First-principles data

PBEsol ΔSCF on r²SCAN+rVV10 geometries run on clean m-HfO₂(001), C atom (in C5HF6O2; bonded to O and 2 C, and to O of the surface) of reacted hexafluoroacetylacetone (enol) (split into C5HF6O2 (on Hf and O) and H (on O)), 0.95 nm⁻² coverage (remark: its lab check passed, but had no case like this; the surface is metastable, as it has a lower form; other products may be lower) finished: core-level C 1s binding energy (from the vacuum level of the adsorbate-free surface, calibrated to one measured line) = 293.86 eV
PBEsol ΔSCF on r²SCAN+rVV10 geometries run on (101) face of alpha-cristobalite SiO₂ carrying 4.9 hydroxyls per square nanometre as single silanols, C atom (in C2H6GaN; bonded to 3 H and N; one of 2 alike) of the adsorbed product of the step O-Ga(NMe2)2* + H → O-Ga(NMe2)* + HNMe2 (earlier: Ga(NMe2)3 monomer binds at O-H and loses NMe2 as HNMe2), 0.61 nm⁻² coverage (remark: its lab check passed, but had no case like this; the product may have lower forms) finished: core-level C 1s binding energy (from the vacuum level of the adsorbate-free surface, calibrated to one measured line) = 291.21 eV
HSE06 ΔSCF on r²SCAN+rVV10 geometries run on pristine α-Al₂O₃(0001), C atom (in C11H10Co2O5; bonded to H, C and 2 Co) of the adsorbed product of the step CCTBA → CO* + C11H10Co2O5* (CCTBA dissociates at its Co-C bond), 0.73 nm⁻² coverage (remark: its lab check passed, but had no case like this; the product may have lower forms) finished: core-level C 1s binding energy (from the vacuum level of the adsorbate-free surface, calibrated to one measured line) = 289.07 eV